Compound; Space group; System; Functional; Remark; Result
single interstitial Nb atom in a-TaB2; -; relaxed from the largest voids, mean over sites; DFT (r2SCAN); a learned potential made the glass; "Bader charge of Nb (at the easiest hop's saddle) 1.05 e; Bader volume of Nb (at the easiest hop's saddle) 12.8 Å³; magnetic moment of Nb (at the easiest hop's saddle) 0 μB; distance from Nb to its nearest atom (at the easiest hop's saddle) 2.18 Å"
NiAl; Pm-3m; substitutional Nb on the Al site; DFT (r2SCAN); -; "Bader charge of Nb 1.10 e; magnetic moment of Nb 0 μB; relaxation volume 7.3 Å³; shortest Nb-Ni distance 2.51 Å; shortest Nb-Al distance 2.90 Å"